First-principles data

compound & functional & remark & ε$_{∞}$ & ε$_{static}$ \\
\hline
Al$_{2}$O$_{3}$-La$_{2}$O$_{3}$-Nb$_{2}$O$_{5}$ glass (molar ratio 55:29:16) & r2SCAN+rVV10 & a learned potential made the glass & 3.57 & 16.2 \\
amorphous Hf87Zr13 oxynitride with 6% N & r2SCAN+rVV10 & a learned potential made the glass & 4.57 & 21.5 \\
Si$_{0.74}$Mg$_{0.18}$B$_{0.08}$O$_{1.41}$N$_{0.25}$ glass & r2SCAN+rVV10 & a learned potential made the glass; the cells have voids & 2.56 & 5.82 \\
amorphous Al49Y24Hf18Zr9 oxide & r2SCAN+rVV10 & a learned potential made the glass & 3.49 & 14.9 \\